| crystal | symmetry | theory | incompressibility [GPa] | experiment |
|---|---|---|---|---|
| Rb2Cd2Si2O7 | P-31m | r²SCAN+rVV10 | 121 | - |
| K4Si23 | Pm-3n | r²SCAN | 80 | bulk modulus 86 GPa (clathrate, 298 K, XRD) |
| tetragonal Ba3Hf2O7 | I4/mmm | r²SCAN+rVV10 | 140 | - |
| orthorhombic Hg2CdSe2S | Cmc2_1 | r²SCAN+rVV10 | 56 | - |
| LaAs2 | P21/c | r²SCAN | 65 | - |
| monoclinic ZnInGeAs3 | Cm | r²SCAN+rVV10 | 67 | - |
| LaSc4Cu5 | P4/mmm | r²SCAN | 86 | - |
| tetragonal Sc2Mg2Co | I4/mmm | r²SCAN+rVV10 | 61 | - |
| monoclinic Ti5MoN6 | C2/m | r²SCAN | 307 | - |
| Mg2Sn2As3P | C2 | r²SCAN+rVV10 | 57 | - |
| Cs6SiS4 | P63mc | r²SCAN+rVV10 | 13 | - |
| hexagonal GdRu3B2 | P6/mmm | r²SCAN | 230 | - |